DFT results

PuAgH$_2$Br$_8$ [P$\bar{1}$] | r2SCAN+rVV10 | saturation magnetic polarisation J$_s$: 0.10 T
Zr$_2$Ni$_3$Si (zirconium nickel silicide) [R$\bar{3}$m] | r²SCAN | shortest Ni–Si distance: 2.43 Å | shortest Zr–Ni distance: 2.86 Å